At the binary-encounter-Bethe (BEB) theory on G0W0 levels//ωB97X-D3(BJ) level, gaseous PEt2 (name: diethylphosphorus) (remark: this method missed its lab check) shows a total electron-impact ionization cross section at the peak of 16.3 Å².
At the binary-encounter-Bethe (BEB) theory on Hartree-Fock orbitals with an ωB97M-V threshold level, gaseous In(SiCl3)Cl2 (name: dichloro(trichlorosilyl)indium) (remark: this method missed its lab check) shows a total electron-impact ionization cross section at the peak of 20.4 Å².
At the binary-encounter-Bethe (BEB) theory on Hartree-Fock orbitals with an ωB97M-V threshold level, gaseous AlMe2(OCH2CF3) (name: dimethyl(2,2,2-trifluoroethoxo)aluminium) (remark: this method missed its lab check) shows a total electron-impact ionization cross section at the peak of 15.8 Å².
At the binary-encounter-Bethe (BEB) theory on Hartree-Fock orbitals with an ωB97M-V threshold level, gaseous GaMeBr2 (name: dibromo(methyl)gallium) (remark: this method missed its lab check) shows a total electron-impact ionization cross section at the peak of 13.4 Å².
At the binary-encounter-Bethe (BEB) theory on G0W0 levels//ωB97X-D3(BJ) level, gaseous ZrF(NMe2)2 (name: bis(dimethylamido)fluorozirconium) (remark: not checked against measurements) shows a total electron-impact ionization cross section at the peak of 23.8 Å² and an electron energy at which the ionization cross section peaks of 74 eV.
At the binary-encounter-Bethe (BEB) theory on G0W0 levels//ωB97X-D3(BJ) level, gaseous MoCl(CO)4 (name: tetracarbonylchloromolybdenum) (remark: not checked against measurements) shows a total electron-impact ionization cross section at the peak of 20.9 Å² and an electron energy at which the ionization cross section peaks of 82 eV.
At the binary-encounter-Bethe (BEB) theory on Hartree-Fock orbitals with an ωB97M-V threshold level, gaseous AlMe2(NHMe) (name: dimethyl(methylamido)aluminium) (remark: this method missed its lab check) shows a total electron-impact ionization cross section at the peak of 14.3 Å².
At the binary-encounter-Bethe (BEB) theory on G0W0 levels//ωB97X-D3(BJ) level, gaseous PCl2(SMe) (name: dichloro(methanethiolato)phosphine) (remark: this method missed its lab check) shows a total electron-impact ionization cross section at the peak of 17.3 Å².